{"compound": "bare Ru(0001)", "system": "surface Ru atom (bonded to 9 Ru, and to Br of the adsorbate; level with the adsorbate-free surface's top heavy atom; one of 3 alike) beside adsorbed atomic Br, coverage 0.99 per nm²", "method": "PBEsol ΔSCF on r²SCAN+rVV10 geometries", "Ru 3d5/2 XPS peak position on a Fermi-referenced binding-energy scale calibrated with one measured line [eV]": 279.75, "Ru 3d5/2 CLS relative to the substrate component [eV]": -0.25}
{"compound": "clean RuAl(110)", "system": "surface Ru atom (bonded to 6 Al and 4 Ru, and to C of the adsorbate; 0.2 Å above the adsorbate-free surface's top heavy atom) beside reacted CF3 (split into CF (on Ru) and 2 × F (on Al and Ru)), adsorption density 1.00 nm⁻²", "method": "PBEsol ΔSCF on r²SCAN+rVV10 geometries", "remark": "its lab check passed, but had no case like this; its calibration, in a metal, may not carry over; other products may be lower", "Ru 3d5/2 XPS peak position on a Fermi-referenced binding-energy scale calibrated with one measured line [eV]": 279.81}